Computed values

CHF3 adsorbed on Rh(111) by r²SCAN+rVV10//rev-vdW-DF2 (remark: the same calculation in rev-vdW-DF2 missed its lab check on binding energies; the slab's lower magnetic state isn't used) => harmonic free energy of adsorption at 10 Pa (200 °C) 0.78 eV, harmonic free energy of adsorption at 10 Pa (300 °C) 0.98 eV, harmonic free energy of adsorption at 10 Pa (400 °C) 1.19 eV
H2 on the Si-terminated PtSi(011) surface (axes b < a < c) by rev-vdW-DF2 (remark: this method missed its lab check on binding energies) => harmonic free energy of adsorption at 10 Pa (200 °C) 0.66 eV, harmonic free energy of adsorption at 10 Pa (300 °C) 0.80 eV, harmonic free energy of adsorption at 10 Pa (400 °C) 0.93 eV
HBr(ads) on β-Mo2N(001) (Mo/N-term.) by r²SCAN+rVV10//rev-vdW-DF2 (remark: the same calculation in rev-vdW-DF2 missed its lab check on binding energies; some starts fell apart, so it may be short-lived) => harmonic free energy of adsorption at 10 Pa (200 °C) 0.43 eV, harmonic free energy of adsorption at 10 Pa (300 °C) 0.64 eV, harmonic free energy of adsorption at 10 Pa (400 °C) 0.84 eV
HBr(ads) on TiSi(210) (Si-term., b < c < a) by rev-vdW-DF2 (remark: this method missed its lab check on binding energies) => harmonic free energy of adsorption at 10 Pa (200 °C) 0.52 eV, harmonic free energy of adsorption at 10 Pa (300 °C) 0.73 eV, harmonic free energy of adsorption at 10 Pa (400 °C) 0.94 eV
cyclo[C(CH2)CHCHCHCH] adsorbed on Ir(111) by rev-vdW-DF2 (remark: this method missed its lab check on binding energies) => harmonic free energy of adsorption at 10 Pa (200 °C) -2.26 eV, harmonic free energy of adsorption at 10 Pa (300 °C) -1.96 eV, harmonic free energy of adsorption at 10 Pa (400 °C) -1.66 eV
CH3CCH adspecies on the Si termination of Mo3Si(110) by RPBE//rev-vdW-DF2 (remark: the same calculation in rev-vdW-DF2 missed its lab check on binding energies) => harmonic free energy of adsorption at 10 Pa (200 °C) -0.06 eV, harmonic free energy of adsorption at 10 Pa (300 °C) 0.21 eV, harmonic free energy of adsorption at 10 Pa (400 °C) 0.47 eV
Al(N(CH3)2)Cl2 fragment on the aluminum-terminated RuAl(100) surface by rev-vdW-DF2 (remark: this method missed its lab check on binding energies) => harmonic free energy of adsorption at 10 Pa (200 °C) -1.42 eV, harmonic free energy of adsorption at 10 Pa (300 °C) -1.13 eV, harmonic free energy of adsorption at 10 Pa (400 °C) -0.84 eV
adsorbed SiI3OC(CH3)(CHC(CH3)(O)) on CoSi2(111) with Si termination by optB88-vdW//rev-vdW-DF2 (remark: the same calculation in rev-vdW-DF2 missed its lab check on binding energies; a lower, chelated state may have been missed) => harmonic free energy of adsorption at 10 Pa (200 °C) 0.14 eV, harmonic free energy of adsorption at 10 Pa (300 °C) 0.47 eV, harmonic free energy of adsorption at 10 Pa (400 °C) 0.80 eV
Al(N(CH3)2)2F adsorbed on Al-terminated Al3Ti(110) by rev-vdW-DF2 (remark: this method missed its lab check on binding energies) => harmonic free energy of adsorption at 10 Pa (200 °C) -1.26 eV, harmonic free energy of adsorption at 10 Pa (300 °C) -0.94 eV, harmonic free energy of adsorption at 10 Pa (400 °C) -0.63 eV
SiH3N(CH3)2 adsorbed on Si-terminated NiSi2(111) by optB88-vdW//rev-vdW-DF2 (remark: the same calculation in rev-vdW-DF2 missed its lab check on binding energies) => harmonic free energy of adsorption at 10 Pa (200 °C) 0.45 eV, harmonic free energy of adsorption at 10 Pa (300 °C) 0.72 eV, harmonic free energy of adsorption at 10 Pa (400 °C) 1.00 eV
IrF4/IrAl(110) with mixed Al/Ir termination by rev-vdW-DF2 (remark: this method missed its lab check on binding energies) => harmonic free energy of adsorption at 10 Pa (200 °C) -3.56 eV, harmonic free energy of adsorption at 10 Pa (300 °C) -3.27 eV, harmonic free energy of adsorption at 10 Pa (400 °C) -2.98 eV
WCl3 adsorbed on the W(110) surface by rev-vdW-DF2 (remark: this method missed its lab check on binding energies; some starts fell apart, so it may be short-lived) => harmonic free energy of adsorption at 10 Pa (200 °C) -4.31 eV, harmonic free energy of adsorption at 10 Pa (300 °C) -4.01 eV, harmonic free energy of adsorption at 10 Pa (400 °C) -3.72 eV